Hf₅N₅O₂ (Cm); DFT-r2SCAN; 5d orbital population per Hf atom (occupied states): 2.0; normalized first moment of the occupied Hf 5d projected density of states about E_F: -5.29 eV; 2p orbital population per O atom (occupied states): 4.9; normalized first moment of the occupied O 2p projected density of states about E_F: -6.28 eV; 2p orbital population per N atom (occupied states): 4.2; normalized first moment of the occupied N 2p projected density of states about E_F: -4.62 eV
IrRuTi₂ (Fm3̄m); DFT-r2SCAN; 3d orbital population per Ti atom (occupied states): 2.8; normalized first moment of the occupied Ti 3d projected density of states about E_F: -3.36 eV; 4d orbital population per Ru atom (occupied states): 7.4; normalized first moment of the occupied Ru 4d projected density of states about E_F: -3.49 eV; 5d orbital population per Ir atom (occupied states): 7.9; normalized first moment of the occupied Ir 5d projected density of states about E_F: -4.36 eV
H₂Li₂Pd (I4/mmm); DFT-r2SCAN; 4d orbital population per Pd atom (occupied states): 9.5; normalized first moment of the occupied Pd 4d projected density of states about E_F: -3.24 eV; 1s orbital population per H atom (occupied states): 1.4; normalized first moment of the occupied H 1s projected density of states about E_F: -5.42 eV
Ag₃Ga₂Mg₂ (C2/m); DFT-r2SCAN; 4d orbital population per Ag atom (occupied states): 9.8; normalized first moment of the occupied Ag 4d projected density of states about E_F: -5.18 eV; 4s orbital population per Ga atom (occupied states): 1.4; normalized first moment of the occupied Ga 4s projected density of states about E_F: -6.78 eV; 4p orbital population per Ga atom (occupied states): 3.2; normalized first moment of the occupied Ga 4p projected density of states about E_F: -2.85 eV
F₆PdSrZn (P312); DFT-r2SCAN; 3d orbital population per Zn atom (occupied states): 10; occupied Zn 3d band centre relative to the VBM: -3.87 eV; 4d orbital population per Pd atom (occupied states): 8.3; occupied Pd 4d band centre relative to the VBM: -1.53 eV; 2p orbital population per F atom (occupied states): 5.7; occupied F 2p band centre relative to the VBM: -3.60 eV
KO₃SeTl (P3̄m1); DFT-r2SCAN; 4p orbital population per Se atom (occupied states): 2.2; occupied Se 4p band centre relative to the VBM: -4.87 eV; 2p orbital population per O atom (occupied states): 4.9; occupied O 2p band centre relative to the VBM: -2.46 eV
Ce4ZrO10 (R-3m); DFT-r2SCAN; 5d orbital population per Ce atom (occupied states): 1.3; occupied Ce 5d band centre relative to the VBM: -2.83 eV; 4f orbital population per Ce atom (occupied states): 0.9; occupied Ce 4f band centre relative to the VBM: -1.26 eV; 4d orbital population per Zr atom (occupied states): 1.7; occupied Zr 4d band centre relative to the VBM: -2.81 eV
GaHf₃Mn₈ (P3m1); DFT-r2SCAN; 4p orbital population per Ga atom (occupied states): 2.8; normalized first moment of the occupied Ga 4p projected density of states about E_F: -3.17 eV
C₂₂H₂₈Cl₆O₂Sn₂ (P1̄); r2SCAN+rVV10; 2p orbital population per C atom (occupied states): 2.9; occupied C 2p band centre relative to the VBM: -4.74 eV; 2p orbital population per O atom (occupied states): 4.4; occupied O 2p band centre relative to the VBM: -4.72 eV; 3p orbital population per Cl atom (occupied states): 5.4; occupied Cl 3p band centre relative to the VBM: -2.51 eV
InPd₂Y₂ (C2/c); DFT-r2SCAN; 5p orbital population per In atom (occupied states): 2.5; normalized first moment of the occupied In 5p projected density of states about E_F: -2.32 eV
C₁₂H₁₀Cl₂N₂O₆ (P1̄); r2SCAN+rVV10; 2p orbital population per N atom (occupied states): 3.7; occupied N 2p band centre relative to the VBM: -5.22 eV; 3p orbital population per Cl atom (occupied states): 5.0; occupied Cl 3p band centre relative to the VBM: -2.92 eV
KNd(CO3)2 (Pmn21); DFT-r2SCAN; 3p orbital population per K atom (occupied states): 6.0; occupied K 3p band centre relative to the VBM: -11.71 eV; 5d orbital population per Nd atom (occupied states): 1.2; occupied Nd 5d band centre relative to the VBM: -3.78 eV; 2p orbital population per C atom (occupied states): 1.4; occupied C 2p band centre relative to the VBM: -5.87 eV
Ca2MgPt2 (C2/c); DFT-r2SCAN; 5d orbital population per Pt atom (occupied states): 9.4; normalized first moment of the occupied Pt 5d projected density of states about E_F: -3.13 eV
NNb₃Pt₂ (P4₁32); DFT-r2SCAN; 4d orbital population per Nb atom (occupied states): 4.0; normalized first moment of the occupied Nb 4d projected density of states about E_F: -2.78 eV; 5d orbital population per Pt atom (occupied states): 8.8; normalized first moment of the occupied Pt 5d projected density of states about E_F: -3.90 eV; 2p orbital population per N atom (occupied states): 4.0; normalized first moment of the occupied N 2p projected density of states about E_F: -5.40 eV
HgI₆K₂Sn (R3); r2SCAN+rVV10; 5p orbital population per Sn atom (occupied states): 1.7; 5p orbital population per I atom (occupied states): 5.5; occupied I 5p band centre relative to the VBM: -1.75 eV
C₃STi₄ (P6₃/mmc); DFT-r2SCAN; 3d orbital population per Ti atom (occupied states): 2.8; normalized first moment of the occupied Ti 3d projected density of states about E_F: -3.45 eV; 2p orbital population per C atom (occupied states): 3.4; normalized first moment of the occupied C 2p projected density of states about E_F: -3.57 eV; 3p orbital population per S atom (occupied states): 4.6; normalized first moment of the occupied S 3p projected density of states about E_F: -5.23 eV